Computed values

formula, case, theory, remark, isotropic ²⁹Si hyperfine parameter A_iso [MHz], axial component b of the ²⁹Si hyperfine tensor (A∥ = a + 2b) [MHz]
Si-I, "N_Si-B_Si complex, charge -1, spin 1/2, about C3v symmetry, nucleus: Si with 4 Si at 2.36 to 2.38 Å, 3.78 Å from the atom with the most spin, mean of 6 alike", hybrid DFT (HSE06), sensitive to the k-mesh; the isotropic part lacks core polarization, -11.7, -1.06